SiH3 adsorbed on Ru(0001) precovered with 1.3 hfac per nm², 1.59 nm² cell, hfac: hexafluoroacetylacetonate
functional: r2SCAN+rVV10//rev-vdW-DF2
remark: the same calculation in rev-vdW-DF2 missed its lab check on clean surfaces; the clean surface's cell may differ in width
change in adsorbate binding energy from the clean surface (positive = weakened, negative = strengthened): -0.02 eV

Mo(CH2CHCH2)Cp(CO)2 adsorbed on Mo(321) precovered with 1.8 (Cp) per nm², 1.67 nm² cell
functional: RPBE//rev-vdW-DF2
remark: the same calculation in rev-vdW-DF2 missed its lab check on clean surfaces; an adsorbate's ring lies on the surface, and has nearly left its metal; it may split as it lands; an adsorbed state may be short-lived
change in adsorbate binding energy from the clean surface (positive = weakened, negative = strengthened): 1.17 eV